According to PBEsol, a neutral N-on-C antisite (next to 1 H) in a sheet of CuC3NH4I (40-atom cell) (remark: doubtful) has an ionization potential (IP) of 4.0 eV.
According to HSE06, La4Pd3PtP2As2O4 (#42) has a computed electronic band gap of 0.0 eV.
According to PET-OMat-S (machine-learned potential), a (100) slab of Ni7Al (#139) (8.7 Å thick layer) has a specific surface energy of 2.4 J m-2.
At the HSE06 level, a (11-20) slab of Na2Li2SrP2 (#166) (8.8 Å thick layer) shows a computed electronic band gap of 1.5 eV.
Experiment gives AlAs (zincblende, F-43m) an electron affinity of 3.5 eV (298 K). At the rSCAN level, a (11-20) slab of WZ aluminum arsenide (14.0 Å thick layer) shows a conduction band minimum below the vacuum level of 3.9 eV.
At the rVV10 level, Ca3IrAl3Si2 (#189) shows a computed electronic band gap of 0.0 eV.
At the r2SCAN level, a (11-20) slab of BaPdNiZn (#160) (6.5 Å thick layer) shows a DOS near EF (about ±0.2 eV) of 0.611 states/eV per atom.
At the r2SCAN+SOC level, HfZrMoIr (#216) (remark: doubtful: it includes the strain energy of another functional's geometry) shows a formation energy of -0.6 eV per atom.
According to HSE06, the (100) surface of SrPtCuAs2 (P4/nmm) (4.3 Å film) has a work function Φ of 3.7 eV.
According to PBEsol, a (0001) slab of Fe6Ga (#166) (11.4 Å thick layer) has a work function Φ of 4.0 eV.
At the r2SCAN level, MoGaO3 (#15) (remark: not the ground state) shows an average volume per atom of 13 A^3/atom.
According to LDA, a neutral bismuth-on-selenium antisite defect (BiSe) (site 1 of 2) in Sc4BiSe3 (#47) (vs. pure elements, 32 atoms/cell) (remark: doubtful: it includes the strain energy of another functional's geometry) has a formation enthalpy of 1.8 eV.
According to PBEsol, platinum incorporated on the phosphorus sublattice (PtP) in CuPN2 (#122) (doped with 10% platinum) (remark: doubtful: the moment doesn't fit the electron count, so bands are partly filled on this k-mesh) has a total magnetic moment per cell of 0.510 μ_B and a highest spin magnetic moment among all atomic sites of 0.070 μ_B.
According to r2SCAN, lead incorporated on the tin sublattice (Pb(Sn)) (next to 3 S and 3 Se) in V2Sn2S5Se3 (#6) (on 1 of 4 sublattice sites) (remark: doubtful: the cells may differ in a second way, such as a distortion that only some of them made, so their differences needn't come from the stated change) has a DOS near EF (about ±0.4 eV) of 0.427 states/eV per atom, a spin polarization ratio near the Fermi energy of 59.76 %, a total magnetic moment per cell of 3.695 μ_B and a highest spin magnetic moment among all atomic sites of 1.269 μ_B.
At the r2SCAN level, a neutral missing arsenic atom (VAs) in TiRh5As (#123) (simulation box of 28 atoms) shows a DOS near EF (about ±0.4 eV) of 0.870 states/eV per atom.
At the r2SCAN+D3(BJ) level, Y5PtTe4 (#139) shows a formation energy of -1.5 eV per atom.
According to HSE06, a (101) slab of Ti2Co2Cu (#127) (10.5 Å thick layer) has a work function Φ of 3.7 eV.
According to r2SCAN, a neutral missing tin atom (VSn) (site 1 of 2) in GeSiCSn (#6) (simulation box of 32 atoms) has a DOS near EF (about ±0.4 eV) of 0.114 states/eV per atom.
According to PBEsol, rhenium incorporated on the molybdenum sublattice (ReMo) in Ti3MoSi4 (#47) (on 1 of 4 sublattice sites) has a DOS near EF (about ±0.4 eV) of 0.640 states/eV per atom.
According to BLYP, a (110) slab of silver aluminate (#122) (8.7 Å thick layer) (remark: doubtful: it includes the strain energy of another functional's geometry) has a specific surface energy of 1.1 J m-2.
At the HISS level, a (10-11) slab of Ti2Au2C (#166) (7.9 Å thick layer) shows a work function Φ of 3.7 eV.
At the r2SCAN+rVV10 level, a (010) slab of ZnBi2O4 (#12) (6.8 Å thick layer) shows an ionization potential (IP) of 5.6 eV.
According to PBEsol, Au4Cu5 (#139) has a DOS near EF (about ±0.4 eV) of 0.279 states/eV per atom.
At the r2SCAN level, a neutral yttrium interstitial (Y(i)) in BaYB12 (#225) (simulation box of 56 atoms) shows a DOS near EF (about ±0.4 eV) of 0.120 states/eV per atom.
According to HSE06, a (10-10) slab of FeAl6Si2 (#189) (17.3 Å thick layer) (remark: doubtful: it includes the strain energy of another functional's geometry) has a specific surface energy of 0.9 J m-2.
According to r2SCAN, a neutral missing gallium atom (VGa) in RuGa2Al6 (#157) (simulation box of 27 atoms) has a DOS near EF (about ±0.4 eV) of 0.326 states/eV per atom.
At the PBEsol level, tantalum incorporated on the tungsten sublattice (TaW) in WRh3 (#194) (on 1 of 6 sublattice sites) shows an energy of substitution of -1.3 eV.
At the PBEsol level, a neutral O vacancy (site 4 of 5) in Y6TaNbO14 (C2/m) (44-atom cell) shows a computed largest Eg near the Fermi energy of 1.924 eV.
At the r2SCAN+rVV10+SOC level, gallium incorporated on the indium sublattice (GaIn) (11-fold site) in Sc3Ni2In4 (#174) (on 1 of 12 sublattice sites) shows a DOS near EF (about ±0.4 eV) of 0.373 states/eV per atom.
At the SevenNet-0 (machine-learned potential) level, Pt5Cu3 (#166) shows a modulus of rigidity (Hill average) of 49.22 GPa, a Young's modulus E in the Hill approximation of 136.7 GPa, a single-crystal elastic constant C11 of 287.4 GPa, a single-crystal elastic constant C12 of 178.2 GPa, a single-crystal elastic constant C13 of 154.3 GPa and a single-crystal elastic constant C33 of 285.4 GPa.
At the LDA+U level, Ag2MnCr2S6 (#12) shows a highest spin magnetic moment among all atomic sites of 3.625 μ_B.
According to PBEsol+D3(BJ), a (100) slab of SrZnGa2Sn (#44) (8.9 Å thick layer) (remark: doubtful: it includes the strain energy of another functional's geometry) has a specific surface energy of 1.0 J m-2.